With rev-vdW-DF2, we obtain for the reaction Ru(chd)(CO)* → Ru(chd)* + CO* on Al-terminated RuAl(100) (chd: 1,3-cyclohexadiene) (remark: the saddle has no imaginary mode on a rigid slab) a r(Ru···C) of the scissile bond in the transition structure of 3.63 Å, a net atomic Bader charges summed over the adsorbate in the transition state of -3.26 e and a ZPVE correction to the forward barrier height of -0.02 eV.